First-principles data

Formula; Space group; Theory; Result; observed
rock-salt CoO; Fm-3m, cubic; DFT-r2SCAN; formation enthalpy -1.07 eV/atom; formation enthalpy = -237.7 kJ/mol (298 K)
CoNb8Si2Te8; Pccm; r2SCAN+rVV10; "crystallographic density D_x 6.65 g cm⁻³; cohesive energy (E_coh) 5.31 eV/atom; N(E_F) 0.18 per eV per atom"; -